Computed values

Rh [Fm-3m], randomly placed I atoms on Rh sites, 5.8 per 100 lattice sites by DFT-PBEsol -> shortest I–I distance 3.15 angstrom, closest I···Rh contact 2.54 angstrom, shortest Rh–Rh distance 2.60 angstrom